Simulation summary

[WC] w-BN (P63mc), (10-10) surface, 13.2 Å film (remark: doubtful: it includes the strain energy of another functional's geometry): surface energy per unit area = 2.24 J m-2
[PBEsol] MnCoSn2 (Fm-3m, #225), (110) surface, t_film = 6.7 Å (remark: not the ground state): surface energy per unit area = 0.50 J m-2